First-principles data

With PBEsol, we obtain for monoclinic Ge1 N8 Si2 Sn3 (Pm, no. 6) ((001) in-plane biaxial strain of -1.2%) a maximum distance from Sn to its first-shell neighbors of 2.103 Å and a strain component in the direction normal to (001) of 0.834 %. Calculations on Na2O (Pn-3m) (on the lattice of Ag2O) with LDA yield an elastic stiffness c11 of 53.21 GPa, an elastic stiffness c12 of 76.47 GPa and an elastic stiffness c44 of 6.13 GPa.